## Si(001)-(2×1) slab with the remaining surface sites passivated by hydrogen, band of the twist of SiH2 bonded to two Si (one mode per cell) at the reacting site before the step Cl* + H* → HCl(g) (with one atom from each of two neighbouring top atoms that aren't dimerised (SiH-Cl and SiH-H); each site atom also has an outer H), slab model with a cell area of 2.4 nm²
DFT (PBEsol) results
remark: not checked against measurements; rough, from few k-points
in-plane IR intensity per cell (x + y): 5.7 km/mol

## hydroxylated m-HfO2(-111) (2.3 terminal OH and 2.3 μ-OH per nm²), band of the skeletal bend at C bonded to two C and N (mixed with the bend of CH bonded to two C; the highest in wavenumber of 4 such; one mode per cell) at the reacting site after the step OH* + aniline → NHPh* + H2O, slab model with a cell area of 1.3 nm²
r2SCAN+rVV10 results
remark: not checked against measurements; the product may have lower forms
IR band intensity per simulation cell (electric field along the surface normal): 28 km/mol